Task: estimate the MGGAC result for a slab model of the (110) surface of tantalum osmium antimonide (TaOsSb) (about 13 Å thick (on the ordered crystal's own axes)).
Answer: electron affinity 4.34 eV

Task: estimate the DFT (r2SCAN) result for copper thallium aluminum sulfide (Cu2TlAlS4) (I-4).
Answer: elastic constant C33 97.06 GPa, elastic constant C44 39.99 GPa, Poisson's ratio (Hill average) 0.329, longitudinal speed of sound in a polycrystal 4.738 km/s, transverse speed of sound in a polycrystal 2.394 km/s and elastic Debye temperature 293.4 K

Task: estimate the MACE-MPA-0 (machine-learned potential) result for NiPd7Cu4Sn4 (P-43m).
Answer: energy of formation -0.36 eV/atom

Q: What does hybrid DFT (HSE06) give for the (100) surface of BaIn2Te4 (I422) (4.2 Å film)?
A: The electron affinity is 3.43 eV.

Task: estimate the hybrid DFT (HSE06) result for the (11-20) surface of aluminum carbide (Al2C) (P63/mmc) (9.3 Å film).
Answer: electron affinity 3.88 eV

Task: estimate the hybrid DFT (HSE06) result for a (100) film of CrB (about 9 Å thick, with Ta for the outermost Cr).
Answer: work function 4.72 eV

Task: estimate the hybrid DFT (HSE06) result for WPO5 (C2/c).
Answer: density of states within about 0.4 eV of the Fermi level 0.258 states/eV per atom

Q: What does hybrid DFT (HSE06) give for a neutral Mg vacancy (6-fold site) in MgV2O4 (R3m) (28-atom cell, from the pure elements) (remark: doubtful: it includes the strain energy of another functional's geometry)?
A: The defect formation energy is 4.83 eV.